DFT results

crystal & symmetry & case & functional & density of states within about 0.4 eV of the Fermi level [states/eV per atom] \\
\hline
GeIr$_{2}$LaP & P4/nmm & - & r²SCAN & 0.492 \\
Pd7In & Fm-3m & Zn substituting for In, 1 in 4 & optB88-vdW & 1.195 \\